DFT results

Formula; Space group; System; Theory; Remark; Result
lithium- and titanium-codoped wurtzite AlN, with 8.33% and 16.7% of cation sites occupied, respectively; -; stress-free, one quasi-random Al36Ti8Li4N48 cell, single domain; LDA; not checked against measurements; "elastic stiffness constant C11 325 GPa; elastic stiffness constant C12 139 GPa; elastic stiffness constant C13 122 GPa; elastic stiffness constant C33 234 GPa; elastic stiffness constant C44 98 GPa"
beta-Si₃N₄; #176; P on the N site (P_N), on the N site with 3 Si neighbours at a mean 1.74 Å, net spin 1 μB at charge +1 and 0 μB at charge 0, in a metastable form at charge +1; HSE06; "one charge is never the lowest (negative U); one vibration describes it poorly; from an extrapolated curve; such values missed their lab check"; Huang–Rhys factor in charge state +1, starting from the geometry of charge state 0 38
trigonal SiO₂; #152; α-quartz structure, in shear on (11-20) along [0001], other stresses relaxed; PBEsol; "the indices depend on the axes' setting, which may be turned 180° about c from the usual one; past the peak, where the crystal may have given way"; Cauchy shear stress at 10.1% shear strain 3.17 GPa
reaction Ru(cod)(CO)2* → Ru(CO)2* + cod* on Ru(0001); -; cod: 1,5-cyclooctadiene; rev-vdW-DF2; "this method missed its lab check; a much lower path may exist; DFT didn't follow the whole path; the saddle is mainly another motion than the bond's breaking"; E_a from the adsorbed reactant 1.90 eV
the gas-phase ligand exchange SiCl(CH3)3 + SiH2Cl2 → SiCl2(CH3)2 + SiH2ClCH3; -; -; PW6B95-D3(BJ)//ωB97X-D3(BJ); not checked against measurements; ΔH_rxn at 298 K -12.7 kJ/mol
cation-anion co-doped m-Hf₀.₅Zr₀.₅O₂ (P21/c), Nb on 12.5% of cation sites, N on 6.25% of anion sites; -; stress-free, one quasi-random Hf14Zr14Nb4O60N4 cell; HSE06 on r2SCAN+rVV10 geometries; not checked against measurements; energy above the polar orthorhombic phase (Pca2_1) -77.3 meV per formula unit
W (110), bare; -; "WCl5 adsorbed on a full inhibitor layer of acetylacetone (enol) (bound by Hacac → C5H7O2* + ½ H2; 2.7 per nm²), 1.48 nm² cell"; transition-state theory on rev-vdW-DF2//r2SCAN+rVV10; "not checked against measurements; the adsorbed precursor is ionized, so this holds only at about one per cell; with estimated vibrations"; "Arrhenius activation energy of molecular desorption at 400 °C 0.73 eV; log10 of the rate constant for non-dissociative desorption in s⁻¹ at 250 °C 9.9; log10 of the rate constant for non-dissociative desorption in s⁻¹ at 400 °C 11.5; log10 of the rate constant for non-dissociative desorption in s⁻¹ at 550 °C 12.5"
Ti on W's site in free-standing monolayer 2H-WS2; -; -; HSE06; such sites, shapes and spins missed their lab check; "nearest-neighbour Ti–S distance in charge state +1 2.41 angstrom; net Bader charge of Ti in the +1 charge state 1.73 e; nearest-neighbour Ti–S distance in charge state 0 2.40 angstrom; net Bader charge of Ti in the 0 charge state 1.71 e; total magnetic moment (spin only) in charge state -1 1 μ_B; nearest-neighbour Ti–S distance in charge state -1 2.41 angstrom"
near-interfacial (V_O + 2 F) defect in the a-Al₂O₃/bixbyite In₂O₃(001) heterostructure; -; 7.3 Å into the bixbyite In2O3 from interface 1; HISS; "one site in one model; not checked against measurements"; "ΔE_rxn of passivation at E_F = (E_c + E_v)/2 of bixbyite In₂O₃ (reference: F₂ molecules, negative = exothermic) -5.28 eV; passivation reaction energy (negative if exothermic) from 2 HF, releasing H2 (Fermi level at mid-gap of bixbyite In2O3) 0.80 eV"
calcium- and hafnium-codoped wurtzite AlN, with 25% and 25% of cation sites occupied, respectively; -; stress-free, one quasi-random Al24Ca12Hf12N48 cell; r2SCAN+rVV10; this method missed its lab check; "ε_∞,⊥ 5.19; electronic contribution-only relative permittivity ε_∞,33, 3 ∥ c 5.40"
CHNC adsorbed on the Ir(111) surface; -; -; r2SCAN+rVV10//rev-vdW-DF2; the same calculation in rev-vdW-DF2 missed its lab check; formation energy taking CH₄(g), NH₃(g) and H₂(g) as reference states 3.73 eV
hexagonal SiC (4H, P6₃mc) containing 7.6×10²⁰ Ga atoms/cm³ in place of 1.56% of the C atoms; -; periodic array of neutral dopants, site beside 4 Si (hexagonal), at the undoped r2SCAN lattice, site symmetry 3m, no spin-orbit coupling; TASK on r2SCAN geometries; "not checked against measurements; another form is close in energy, and other methods may prefer it"; "doping-induced shift of the lowest level of the split conduction band edge (minority spin) -0.098 eV; spectral weight carried by the lowest level split from the bottom of the conduction band, for minority spin 30 %; energy of the second-lowest minority-spin CBM-derived level relative to the undoped CBM 0.049 eV; minority-spin spectral weight of the second-lowest CBM sublevel 66 %"
orthorhombic NiSi; #62; Ga on the Si site (Ga_Si); r2SCAN; not checked against measurements; solution energy of Ga relative to bulk Ga and bulk Si 0.15 eV
amorphous InGaZnO4; -; "O atom (bonded to 2 In and 1 Ga; 3.48 Å from the defect) at interstitial H (charge -1; as H on metal; nearest metals Ga at 1.5 Å, Zn at 2.3 Å, Ga at 2.5 Å, Ga at 2.9 Å and Zn at 3.0 Å)"; r2SCAN; "such values missed their lab check; a learned potential made the glass; the structure isn't a minimum in HSE06; usually not the lowest form at this charge"; "C_Q(¹⁷O) 1.79 MHz; electric-field-gradient (EFG) asymmetry η 0.39"
amorphous In-Ga oxide (In:Ga = 1:2); -; "Ga atom (bonded to 5 O; 3.58 Å from the defect) at interstitial H (charge +1; as a hydroxyl; nearest metals Ga at 2.4 Å, Ga at 2.5 Å, In at 2.6 Å, In at 2.9 Å and In at 3.1 Å)"; HSE06 on r2SCAN geometries; "such values missed their lab check; a learned potential made the glass"; ⁷¹Ga quadrupole coupling constant (C_Q) 25.2 MHz
clean (0001) face of Al₂O₃ in the alpha phase; -; "O atom (in C3H5O2; bonded to C, and to Al of the surface) of reacted EtCOOH (split into C3H5O2 (on Al) and H (on O)), coverage 0.73 per nm²"; r2SCAN ΔSCF on r2SCAN+rVV10 geometries; other products may be lower; "binding energy E_b of the oxygen 1s level with respect to the vacuum level of the surface without adsorbates (calibrated to one measured line) 537.49 eV; ΔE_B(O 1s) relative to the substrate line 2.15 eV; O 1s initial-state shift vs. the substrate line 1.39 eV; relaxation contribution to the O 1s chemical shift with respect to the substrate peak 0.76 eV"
H interstitial in amorphous Ga-Zn-O (Ga:Zn = 1:2); -; charge +1, as a hydroxyl whose O is bonded to Ga at 1.92 Å, Zn at 2.08 Å, Zn at 2.22 Å, with the next O 2.52 Å from H; r2SCAN; "a learned potential made the glass; this method's wavenumbers just missed their lab check"; "ν_O-H (harmonic) 3679 cm⁻¹; length of the O–H bond 0.970 angstrom; Bader charge of H 0.59 e"
monoclinic HfO₂; #14; Ru interstitial defect (Ruᵢ), net spin 2 μB at charge +2 and 1 μB at charge +1; DD-r2SCAN; the spin is unsure; "ε(2+/+) − E_v 3.20 eV; E_c − ε(2+/+) 3.38 eV"
Ge; -; C–Si defect pair (C_Ge–Si_Ge), at the measured lattice, charge 0; r2SCAN; -; "average Bader charge of 3 Ge atoms 2.6 Å from the defect center 0.32 e; average Bader charge of 3 Ge atoms 3.0 Å from the defect center -0.08 e; average Bader charge of 6 Ge atoms 4.0 Å from the defect center -0.01 e; average Bader charge of 2 Ge atoms 4.2 Å from the defect center -0.01 e; average Bader charge of 2 Ge atoms 4.8 Å from the defect center -0.01 e; average Bader charge of 3 Ge atoms 5.1 Å from the defect center 0.01 e"
amorphous In-Ga-Zn oxide (In:Ga:Zn = 4:2:3); -; "O atom (bonded to 4 In; 3.95 Å from the defect) at interstitial H (charge +1; as a hydroxyl; nearest metals Zn at 2.4 Å, Zn at 2.5 Å, Ga at 2.6 Å, In at 2.7 Å and In at 2.8 Å)"; LAK on r2SCAN geometries; "such values missed their lab check; a learned potential made the glass"; C_Q(¹⁷O) -2.20 MHz
Os; P63/mmc; extrinsic stacking fault on (0001); r2SCAN; not checked against measurements; "planar fault energy 1257 mJ/m²; unrelaxed fault energy 1403 mJ/m²"
gaseous silicon tetrachloride (SiCl4); -; "Cl atom (bonded to Si; one of 4 alike), isolated molecule"; r2SCAN+rVV10; -; bond distance R(Cl–Si) 2.02 angstrom
gaseous IrI2; -; name: iridium diiodide; ωB97M-V//ωB97X-D3(BJ); -; multiplicity of the electronic ground state 4
WF₆ on θ-TaN(0001), clean Ta-terminated slab; -; coverage 1.12 per nm², intact; rev-vdW-DF2; "the surface is metastable, as it has a lower form; at best metastable, as a reacted form is lower in r2SCAN+rVV10"; shortest F-Ta bond length between adsorbate and surface 2.06 angstrom